{"formula": "reaction cyclo[C(CHC)CHCHCHCH]* → CHCHCHC(CH)CHC* on Ru(0001) precovered with 3.9 O per nm²", "case": "simulation cell of 1.02 nm² in the surface plane", "xc": "optB88-vdW//rev-vdW-DF2", "remark": "the same calculation in rev-vdW-DF2 missed its lab check on clean surfaces' barriers", "ΔE_a,app (covered − clean), with gas-phase reference states [eV]": 0.87}
{"formula": "the reaction MoO2Br2* + B* → MoO2Br* + BBr* on Mo(110) precovered with 23.2 B per nm²", "case": "1.12 nm² cell", "xc": "rev-vdW-DF2", "remark": "this method missed its lab check on clean surfaces' barriers; only an estimate, as no saddle converged; it binds differently on the clean surface; the top lies below the separated reactants or products", "ΔE_a,app (covered − clean), with gas-phase reference states [eV]": 2.94}
{"formula": "reaction Ir(MeCp)(cod)* → Ir(cyclo[C(CH2)CHCHCHCH])(cod)* + H* on Ir(111) precovered with 0.6 (MeCp) per nm²", "case": "1.61 nm² cell, cod: 1,5-cyclooctadiene", "xc": "r²SCAN+rVV10//rev-vdW-DF2", "remark": "the same calculation in rev-vdW-DF2 missed its lab check on clean surfaces' barriers; it binds differently on the clean surface", "ΔE_a,app (covered − clean), with gas-phase reference states [eV]": 0.29}
{"formula": "CCHC(a) → CHC(a) + C(a) on Rh(111) precovered with 13.9 × 10¹⁴ O atoms/cm²", "case": "simulation cell of 1.01 nm² in the surface plane", "xc": "optB88-vdW//rev-vdW-DF2", "remark": "the same calculation in rev-vdW-DF2 missed its lab check on clean surfaces' barriers; the saddle has no imaginary mode on a rigid slab; the surface itself rearranges; the layer rearranges into a higher form than its reference, and a lower one may exist; the barrier may be too low, as DFT didn't follow the whole path", "ΔE_a,app (covered − clean), with gas-phase reference states [eV]": 4.18}